Simulation summary

Crystal; Space group; System; Theory; Remark; Result
Zn₂SbAs; #29; temperature: 600, bands: hse06, carriers: holes, doping: 19; perturbation theory (r²SCAN); -; electronic relative permittivity εel provided to AMSET 19.9
copper gold oxide (CuAuO₃); #9; -; DFT-HSE06; -; calculated band gap 1.8 eV
lead bismuth telluride (Pb₃Bi₂Te₆); #63; -; DFT-HSE06; -; calculated minimum vertical gap between the valence and conduction bands 0.87 eV
ScAlTeO₆; #102; temperature: 300; DFT-HSE06; -; "maximum directional lattice thermal conductivity κ_lat at T = 300 K (BTE with HSE06 force constants) 17.68 W/m-K; κL,avg (300 K, isotopically pure, BTE, HSE06) 16.88 W/m-K; Γ_4ph/Γ_total of heat-carrying modes (300 K, BTE, HSE06) 2.2 %; κ-weighted median phonon MFP (HSE06, BTE, 300 K) 65.7 nm; HSE06 lattice thermal conductivity in the a direction at 300 K from the phonon BTE 16.13 W/m-K; lattice contribution to the thermal conductivity along b at 300 K (Boltzmann transport, HSE06 hybrid functional) 16.13 W/m-K"
Mo3O7F2; C2; -; DFT-r2SCAN; -; volume per atom 14 Å³ per atom
NiAs₂O₆; #162; temperature: 300; Boltzmann equation in r²SCAN+U; without scattering by spins; "r2SCAN+U direction-averaged lattice thermal conductivity κL at 300 K 22.5 W/m-K; smallest principal value of the lattice thermal conductivity tensor at 300 K from the Boltzmann transport equation with r²SCAN+U 15.18 W/m-K; κL,max/κL,min at 300 K from the r²SCAN+U phonon BTE 1.72"
zinc palladium oxide (Zn₂PdO₃); #115; -; DFT-HSE06; -; calculated band gap 1.3 eV
niobium trifluoride; #221; -; DFT-r2SCAN; -; bulk modulus B 103 GPa
Ru₅Os₄Ga₃Al₃Si₉; #2; temperature: 300, mass of: Ga, mass: 76.3; Boltzmann equation in r²SCAN, with Ga's mass set to 76.3; -; "average frequency-normalised phonon broadening at 300 K from Boltzmann transport in r2SCAN with a modified mass for one element 1.08 %; coherence fraction κC/(κP + κC) at 300 K from r2SCAN BTE calculations with one element's mass modified 8.97 %; four-phonon scattering fraction for heat-carrying modes at 300 K from the Boltzmann transport equation with r2SCAN and an altered atomic mass for one element 5.2 %; phonon mean free path at 50% cumulative lattice thermal conductivity at 300 K (BTE, r2SCAN, one element's mass changed) 69.7 nm"
barium yttrium sulfide (BaY₂S₄); #62; -; DFT-r2SCAN; -; formation energy -2.5 eV atom⁻¹
Na5Sb; Pmmn; (010) surface; DFT-r2SCAN; -; surface energy σ 0.2 J/m^2
sodium lutetium indium telluride (Na₂LuIn₃Te₆); #164; -; r²SCAN+rVV10; -; net spin moment 0.0 μB per atom